ordered PbSe₀.₇₅Te₀.₂₅ (space group Imm2) by DFT-LDA → formation energy -0.33 eV per atom
CaMg₂Bi₂ (space group P3̄m1) by PET-OMat-S (machine-learned potential) → elastic constant C44 20.80 GPa, Poisson's ratio (Hill average) 0.254, longitudinal speed of sound in a polycrystal 3.357 km/s, transverse speed of sound in a polycrystal 1.927 km/s, elastic Debye temperature 203.2 K
CaF2 (space group Fm-3m), +2% uniaxial strain along [001] by GW (G₀W₀@PBE) → calculated smallest direct gap 10.85 eV; vs experiment: unstrained CaF2 (fluorite, Fm-3m): smallest direct gap = 11.7 eV (single crystal, Γ15-Γ1 interband transition, above exciton peak, reflection spectra)
ZrPtS₄ (space group P2/m) by PET-OMAD-S+D3(BJ) (machine-learned potential) → formation energy -1.01 eV per atom